r²SCAN+rVV10 run on bare Ru(0001), reaction [C5H7O2]* + HfCp2Me2 → Me* + [C5H7O2]Hf(C5H5)2Me* (HfCp2Me2 = bis(cyclopentadienyl)dimethylhafnium) at a full inhibitor layer of acetylacetone (enol) (bound by Hacac → C5H7O2* + ½ H2; 2.5 per nm²), 1.57 nm² cell (remark: not checked against measurements; other bonds change too) finished: ΔETS (vs. separated reactants) = 0.05 eV, reaction barrier from the adsorbed state = 0.99 eV, reaction energy with the products still adsorbed, referenced to the separated reactants = -1.53 eV
transition-state theory on ωB97M-V//r²SCAN+rVV10 run on amorphous HfO2 with 6.7 OH per nm², reaction [C6H6N]* + InMe3 → Me* + [C6H6N]InMe2 (InMe3 = trimethylindium) at a full inhibitor layer of aniline (bound by aniline + OH* → C6H6N* + H2O; 4.2 per nm²), 1.19 nm² cell, gas at 10 Pa (remark: not checked against measurements; one patch of a glass that a learned potential made; with estimated vibrations) finished: common logarithm of the forward reaction rate coefficient (per second, from the adsorbed state) at 250 °C = -7.4
r²SCAN+rVV10 run on bare (100) face of TiN, MoO2Cl2 adsorbed on a full inhibitor layer of CF3C2H4SH (bound by CF3C2H4SH → C3H4SF3* + ½ H2; 5.6 per nm²), less one molecule per cell,, lateral cell area: 1.78 nm² (remark: the adsorbed precursor has a lower state, perhaps behind a barrier) finished: net QTAIM (Bader) charge of the adsorbed species = 0.02 e
rev-vdW-DF2//r²SCAN+rVV10 run on bare W(110) slab, Hf(NO3)4 adsorbed on a full inhibitor layer of aniline (bound by aniline → C6H6N* + ½ H2; 2.7 per nm²), lateral cell area: 1.48 nm² (remark: not checked against measurements; the adsorbed precursor is ionized, so this holds only at about one per cell) finished: energy change on adsorption of the intact molecule (negative if bound) = -1.12 eV
transition-state theory on r²SCAN+rVV10 run on non-crystalline SiO₂ with 4.1 surface OH groups per square nanometer, MoCl5 adsorbed on a full inhibitor layer of (dimethylamino)dimethyl(octyl)silane (bound by SiMe2(nOct)(NMe2) + H* → SiC10H23* + C2H7N; 2.8 per nm²), 1.45 nm² supercell, gas pressure 10 Pa (remark: not checked against measurements; one patch of a glass that a learned potential made; the slab has a lower form; with estimated vibrations) finished: log10(θ) at adsorption-desorption equilibrium for the intact molecule, 400 °C, reactions ignored = -7.3
transition-state theory on rev-vdW-DF2//r²SCAN+rVV10 run on bare Cu(111) slab, reaction Hf(NMe2)4 → Hf(NMe2)3* + NMe2* (Hf(NMe2)4 = tetrakis(dimethylamido)hafnium) at a full inhibitor layer of 1,3-diisopropylimidazol-2-ylidene (bound by IiPr → IiPr*; 1.3 per nm²), 1.48 nm² supercell, gas pressure 10 Pa (remark: not checked against measurements; an unconfirmed saddle; the inhibitors move aside, over an unknown barrier; the product can fall back, so it assumes a further step that takes 1 s; with estimated vibrations) finished: log10 of the site-normalised net rate (s⁻¹) at 150 °C, parallel reactions not considered = -34.7, log10 of the site-normalised net rate (s⁻¹) at 250 °C, parallel reactions not considered = -31.6, log10 of the site-normalised net rate (s⁻¹) at 350 °C, parallel reactions not considered = -29.4